Simulation summary

Task: estimate the DD-RSH-CAM result for AsNO [Cc].
Answer: calculated bandgap 5.42 eV